orthorhombic HfSi2(010) on a trigonal GeO2(10-11) substrate by r2SCAN+rVV10 => shortest interfacial contact distance 2.14 Å
L12 CuAu3(100) on a tetragonal BaWO4(001) substrate by r2SCAN+rVV10 (remark: this method failed a lab check: work of separation) => interfacial work of separation 0.82 J m-2
MoRh/HfO2 interface by r²SCAN (remark: a learned potential made the glass) => Φm,vac (separated metal slab) 4.313 eV, unrelaxed interfacial separation energy per unit area 2.347 J m-2
ZnSe(001)–Cu interface by r2SCAN with HSE06 band edges (remark: this method failed a lab check: a barrier's change between two contacts on one III–V crystal; this method failed a lab check: a barrier's change between two nitrides or other such compounds on Si or Ge) => barrier height ΦBn 0.94 eV, barrier height ΦBp 1.35 eV [lab value: Cu on ZnSe: Schottky barrier for electrons = 1.1 eV (300 K, vacuum cleaved, photoresponse)]
Ti-for-Ni substitution at the NiSi/Si interface, NiSi(001) ∥ Si(001), incorporated dose: 0.56x10^14 at/cm2 by r²SCAN (remark: an idealized interface; this method failed its lab check) => change in electron barrier height upon doping -0.05 eV
Sb(0001) on Al-ended V2AlC(0001) (211 MAX structure) by r2SCAN+rVV10 => interfacial work of separation 0.90 J m-2, interfacial work of adhesion (bounded above by 2γ of the metal) 0.60 J m-2, Young–Dupré contact angle 0 °, interlayer distance at the interface 2.42 Å
crystalline Ag3Mo/HfO2 interface, with 4.5 O/nm² at the interface by r²SCAN (remark: a learned potential made the glass; this method failed its lab check) => effective work function 5.035 eV
cubic ErSb(100) on a stannite Cu2CdSnTe4(001) substrate by r2SCAN+rVV10 => shortest interfacial contact distance 2.71 Å, interfacial dipole energy -0.24 eV